DFT results

Calculations on an aluminum substitutional on zinc (Al_{Zn}) in zinc monoxide (charge +1, C3v symmetry, local vibrational mode: the 5th highest of 5, in a phonon gap) with DFT (r2SCAN) yield an angle between the c axis and the displacement of the defect Al atom of 11 degrees.
With DFT (r2SCAN), we obtain for a boron substitutional on gallium complexed with a beryllium substitutional on gallium (B_{Ga}–Be_{Ga}) in gallium mononitride (charge 0, Cs symmetry, local vibrational mode: the 4th highest of 11) (remark: may lie within the host's longitudinal optical band) an angle between the c axis and the displacement of the defect B atom of 88 degrees.